{"formula": "α-cristobalite SiO2(101) surface with 4.9 single silanol groups per nm²", "case": "C atom (in C5HCuF6O2; bonded to O and 2 C; one of 2 alike) of the adsorbed product of the step O-H* + Cu(hfac)2 → O-Cu(hfac)* + Hhfac, adsorbed at an areal density of 0.61/nm²", "xc": "PBEsol ΔSCF on r²SCAN+rVV10 geometries", "remark": "not checked against measurements; the product may have lower forms; less sure, as electrons probably drifted into a level that the hole pulls down", "ΔEB(C 1s) relative to C bound to 4 H in CH4(g) [eV]": 2.68}
{"formula": "bare θ-TaN(0001), ending in Ta", "case": "C atom (in C2H3O; bonded to 3 H and C) of reacted acetic acid (split into C2H3O (on Ta), O (on Ta) and H (on Ta)), coverage 1.12 per nm²", "xc": "r²SCAN ΔSCF on r²SCAN+rVV10 geometries", "remark": "not checked against measurements; the surface is metastable, as it has a lower form; other products may be lower", "C 1s binding energy shift with respect to C bound to 3 H and another C in gaseous AcOH (adsorbate-free surface's work function added) [eV]": -1.72, "C 1s XPS shift, initial-state part (ref. C bonded to 3 H and 1 C in AcOH gas, Φ of adsorbate-free surface added) [eV]": 0.79, "C 1s binding-energy shift due to final-state screening (relative to C with bonds to 3 H and C in AcOH vapour, after adding the adsorbate-free surface's work function) [eV]": -2.51}
{"formula": "pristine (101) facet of anatase TiO2", "case": "C atom (bonded to 3 H and Al; C-Al 1.95 Å) of intact adsorbed AlMe2Cl, adsorbed at an areal density of 0.86/nm²", "xc": "PBEsol ΔSCF on r²SCAN+rVV10 geometries", "remark": "not checked against measurements", "C 1s binding energy shift relative to C bonded to 3 H and Al in gas-phase AlMe2Cl [eV]": -1.64}
{"formula": "clean Ir(111)", "case": "C atom (bonded to H, 2 C and Co; C-C 1.40 to 1.44 Å, C-Co 2.15 Å; one of 4 alike) of intact adsorbed CoCp2, adsorbed at an areal density of 0.98/nm²", "xc": "RPBE ΔSCF on r²SCAN+rVV10 geometries", "remark": "not checked against measurements; partly dissociated, with a bond stretched by over 18%; may be in another magnetic state", "shift in C 1s core ionisation energy (binding energy plus adsorbate-free surface work function) relative to carbon attached to 4 H in CH4 gas [eV]": -1.36}
{"formula": "amorphous Al2O3 surface with OH at an areal density of 7.2 nm⁻²", "case": "C atom (bonded to 3 H and C; one of 4 alike) of intact adsorbed Si(OEt)4, adsorbed at an areal density of 0.45/nm²", "xc": "HSE06 ΔSCF on r²SCAN+rVV10 geometries", "remark": "not checked against measurements; one small patch, and a learned potential made the glass; the surface is metastable, as it has a lower form", "ΔEB(C 1s) versus C bonded to 3 H and C in Si(OEt)4 vapour [eV]": 0.08}
{"formula": "clean m-ZrO2(-111)", "case": "C atom (bonded to 2 H, C and Ga, and to Zr of the surface) of intact adsorbed GaEt3, adsorbed at an areal density of 0.75/nm²", "xc": "r²SCAN ΔSCF on r²SCAN+rVV10 geometries", "remark": "not checked against measurements", "C 1s CLS relative to C bonded to 2 H, C and Ga in gas-phase TEGa [eV]": -0.91, "initial-state contribution to the C 1s core-level shift relative to C bonded to 2 H, C and Ga in gas-phase GaEt3 [eV]": 0.38, "final-state (screening) part of the C 1s shift (relative to C bonded to 2 H, C and Ga in gaseous GaEt3) [eV]": -1.29}
{"formula": "bare GaAs(110)", "case": "C atom (in C4H10Ga; bonded to 3 H and C; one of 2 alike) of reacted GaEt3 (split into C4H10Ga (on As) and C2H5 (on Ga)), coverage 0.74 per nm²", "xc": "r²SCAN ΔSCF on r²SCAN+rVV10 geometries", "remark": "not checked against measurements; other products may be lower", "C 1s core-level shift with respect to C bound to 3 H and one C in gas-phase triethylgallium [eV]": -0.85, "initial-state part of the C 1s shift (relative to C bonded to 3 H and C in gaseous GaEt3) [eV]": 0.82, "final-state C 1s core-level shift contribution relative to the C bonded to 3 H and C in free GaEt3 molecules [eV]": -1.67}
{"formula": "clean (0001) surface of β-Si3N4", "case": "C atom (bonded to H and 2 C, and to Si of the surface) of intact adsorbed Ru(EtCp)2, adsorbed at an areal density of 0.67/nm²", "xc": "HSE06 ΔSCF on r²SCAN+rVV10 geometries", "remark": "not checked against measurements; the surface is metastable, as it has a lower form; partly dissociated, with a bond stretched by over 18%", "core-level C 1s binding-energy shift (relative to C bonded to H, 2 C and Ru in gaseous Ru(EtCp)2, 1.43, 1.43 and 2.18 Å from its heavy neighbours) [eV]": -0.24}